{"compound": "a-InGaZnO4 at a low density of 5.24 g/cm³", "system": "In atom (bonded to 5 O; 3.59 Å from the defect) at an O vacancy holding one H (charge -1; as H on metal; the missing O was bonded to 1 In, 1 Ga and 1 Zn; nearest metals Ga at 1.5 Å, Zn at 1.7 Å, In at 2.3 Å, Zn at 3.0 Å and Zn at 3.3 Å)", "method": "DFT (r2SCAN)", "remark": "not checked against measurements; a learned potential made the glass; it may ionize in a larger cell; metals trap two of the electrons, and in HSE06 such forms are almost never as stable as charge +1; without the cell's charged background, about 0.2 eV higher per unit of positive charge; with the core hole its sign may differ", "In 1s binding energy shift in the initial-state approximation, relative to the In mean in the pristine film [eV]": -0.07, "initial-state In 1s core-level binding energy shift relative to the same atom in the defect-free structure [eV]": -0.04}
{"compound": "amorphous In-Ga-Zn oxide (In:Ga:Zn = 2:1:1)", "system": "In atom (bonded to 5 O; 3.51 Å from the defect) at an O vacancy holding one H (charge -1; as H on metal; the missing O was bonded to 1 In, 1 Ga and 1 Zn; nearest metals Ga at 1.5 Å, In at 1.8 Å, Zn at 2.1 Å, In at 3.6 Å and In at 3.6 Å)", "method": "DFT (r2SCAN)", "remark": "not checked against measurements; a learned potential made the glass; it may ionize in a larger cell; metals trap two of the electrons, and in HSE06 such forms are almost never as stable as charge +1; without the cell's charged background, about 0.2 eV higher per unit of positive charge; with the core hole its sign may differ", "In 1s binding energy shift in the initial-state approximation, relative to the In mean in the pristine film [eV]": -0.12, "initial-state In 1s core-level binding energy shift relative to the same atom in the defect-free structure [eV]": 0.08}